According to HSE06 (partly with r2SCAN force constants) + T-matrix and Boltzmann transport, a Hf-for-Ga substitution (Hf_Ga) in alpha-GaN (+1 charge state, 1 × 10²⁰ defects per cm³, excluding scattering by free carriers, isotropic average) (remark: the same calculation in r2SCAN missed its lab check on dopants that give free carriers; the defect's scattering is probably a little low; from a small supercell, whose images affect the defect strongly) has a 300 K lattice thermal conductivity with phonon MFPs boundary-limited to 20 nm of 16.9 W m-1 K-1, a 300 K lattice thermal conductivity with phonon MFPs boundary-limited to 100 nm of 36.3 W m-1 K-1 and a 300 K lattice thermal conductivity with phonon MFPs boundary-limited to 1000 nm of 62.7 W m-1 K-1.

At the HSE06 hybrid DFT level, substitutional Sn at the In site with added H near the interface between amorphous Al2O3 and bixbyite In2O3(001) (depth into In2O3 (bixbyite) from interface 1: 0.9 Å) (remark: one site in one model; not checked against measurements) shows a binding energy (positive if bound) relative to interstitial H 7.3 Å into the bixbyite In2O3 (Fermi level at the VBM of bixbyite In2O3) of 0.06 eV, a binding energy (positive if bound) relative to interstitial H 7.3 Å into the bixbyite In2O3 (Fermi level at mid-gap of bixbyite In2O3) of 0.06 eV and a binding energy (positive if bound) relative to interstitial H 7.3 Å into the bixbyite In2O3 (Fermi level at the CBM of bixbyite In2O3) of 0.06 eV.

According to r2SCAN + Boltzmann transport with a constant mean free path, CuHfGe2 (#129) (r²SCAN geometry) (remark: not checked against measurements) has a transverse orbital magnetoresistance ratio averaged over three axes for field times mean free path of 100 T nm of 2.0 %, a transverse orbital magnetoresistance ratio averaged over three axes for field times mean free path of 1000 T nm of 56 %, a longitudinal orbital magnetoresistance Δρ/ρ at Bℓ = 100 T nm, averaged over three axes of 1.3 % and a longitudinal orbital magnetoresistance Δρ/ρ at Bℓ = 1000 T nm, averaged over three axes of 30 %.

According to r2SCAN-D4//PBE0-D3(BJ), the gas-phase reaction La(iPrCp)3 → La(iPrCp)2 + iPrCp (remark: not checked against measurements) has a bond dissociation enthalpy at 298 K of 397.7 kJ/mol.

At the r2SCAN+rVV10 level, a Pca2_1 HfO2 (001) slab in vacuum (12 cation layers) (polar along c, F⁻ addition (positive face) paired with O-to-F exchange (negative face), 1 of each per cell, in-plane area 26 Å²) (remark: not checked against measurements) shows an average bond length of 2-fold coordinated F at the negative polar surface of 2.13 angstrom, a mean net atomic charge from Bader analysis for fluorine bonded to 2 cations on the face at the negative end of the polarisation of -0.76 e, an average bond length of 2-fold coordinated O at the negative polar surface of 1.98 angstrom, a mean net atomic charge from Bader analysis for oxygen bonded to 2 cations on the face at the negative end of the polarisation of -1.21 e, an average bond length of 3-fold coordinated O at the negative polar surface of 2.16 angstrom and a mean net atomic charge from Bader analysis for oxygen bonded to 3 cations on the face at the negative end of the polarisation of -1.35 e.

At the ωB97X-D3(BJ) level, gaseous MoCp(allyl)⁺ (quartet, cation of: (allyl)(cyclopentadienyl)molybdenum) (remark: a ground state's spin is unsure) shows a shortest center-to-ligand Mo-C distance of 2.241 angstrom, a largest Mo–C separation between centre and ligand of 2.336 angstrom and a Cp-Mo-allyl angle of 153 degrees.

At the transition-state theory on ωB97M-V//r2SCAN+rVV10 level, the reaction GeH3* → GeH* + H2(g) (elimination from an adsorbed fragment; the group's H leaves with one of its own H atoms) at the two atoms of one dimer (Ge-GeH3 and Ge-H) on Si(001)-(2×1):H surface, apart from the reacting sites (cell cross-section 2.36 nm² parallel to the surface) (remark: not checked against measurements; a lower path may exist) shows a decadic logarithm of the kinetic constant for passing over the barrier, k in s⁻¹, at 400 °C of -1.0, a decadic logarithm of the kinetic constant for passing over the barrier, k in s⁻¹, at 600 °C of 2.3, a decadic logarithm of the kinetic constant for passing over the barrier, k in s⁻¹, at 800 °C of 4.4 and a decadic logarithm of the kinetic constant for passing over the barrier, k in s⁻¹, at 1000 °C of 5.8.

According to transition-state theory with Eckart tunneling on ωB97M-V//ωB97X-D3(BJ), the gas-phase ligand-exchange reaction WF6 + SiCl4 → WClF5 + SiCl3F (remark: not checked against measurements) has a log10 of the reaction efficiency k/k_coll at 100 °C in the high-pressure limit of -24.1, a log10 of the reaction efficiency k/k_coll at 200 °C in the high-pressure limit of -20.1, a log10 of the reaction efficiency k/k_coll at 300 °C in the high-pressure limit of -17.5 and a log10 of the reaction efficiency k/k_coll at 400 °C in the high-pressure limit of -15.6.

According to r2SCAN+rVV10, polar orthorhombic (Pca21) HfO2 with In on 12.5% of the cation sites and Nb on 12.5% of the cation sites (stress-free, one quasi-random Hf24In4Nb4O64 cell, uniform polarization reversal through the tetragonal structure) (remark: not checked against measurements; the tetragonal structure is no minimum here, so the path may pass by others) has an activation barrier for ferroelectric switching of 66.2 meV per formula unit, an energy difference between the reversed and initial states at fixed dopant positions of -0.3 meV per formula unit and a spontaneous polarisation along c, taken as half the switched charge of 53.9 μC/cm².

At the TASK level, an O vacancy with added N near the interface of amorphous Al2O3 on amorphous InGaZnO4 (2.5 Å into the amorphous InGaZnO4 from interface 2) (remark: one site in one model; includes a wider rearrangement of the stack; the same calculation in HSE06 missed its lab check) shows an ε(+2/-1) − E_VBM, a-InGaZnO4 of 1.02 eV.

According to r2SCAN+rVV10//rev-vdW-DF2, the CH3CH2C(C)O + O → CH3CHC(C)O + OH reaction with all species adsorbed on Mo(321) (remark: the same calculation in rev-vdW-DF2 missed its lab check) has a reaction barrier referenced to the separately adsorbed reactants of 1.36 eV.

According to r2SCAN+rVV10, ZrCl4 on clean Ir(111) (undissociated, 0.98 molecules/nm²) has an adsorbate net charge from Bader analysis of -0.05 e and an adsorption-induced work function change of -0.02 eV.

At the DFT (PBEsol) level, hafnium atoms randomly occupying silicon lattice sites in Hf2Si (#140) (c = 6.2/100 per lattice site, or 19% relative to Si sites only) shows a shortest Si–Si distance of 2.50 angstrom, a shortest Si–Hf distance of 2.60 angstrom and a shortest Hf–Hf distance of 2.74 angstrom.

According to r2SCAN-D4//PBE0-D3(BJ), the gas-phase reaction MoO2(NMe2)2 → MoO2(NMe2) + NMe2 (remark: not checked against measurements) has a bond dissociation enthalpy at 298 K of 319.2 kJ/mol.

According to PBEsol + a Boltzmann-Landauer line model, a polycrystalline fluorite CoSi2 interconnect line with a 1 nm nonconducting liner (trench twice as deep as wide, 295 K, diffuse walls, grain length three times the conductor's width) (remark: not checked against measurements; some of the line model's inputs missed their lab checks; the grain boundaries' resistance may not be converged; a grain boundary is taken without spin, though a magnetic state lies lower; the grain boundaries' resistance may depend on the cell) has an interconnect line resistance per unit length, trench width 12 nm of 983 Ω/μm.

According to ωB97M-V//ωB97X-D3(BJ), the unimolecular decomposition of the free CClI cation to Cl + CI⁺ (remark: not checked against measurements) has a dissociation energy at 0 K of 3.42 eV.